Computed values

r2SCAN run on Be4LiZn (F-43m) finished: magnetic moment = 0.0 μ_B/atom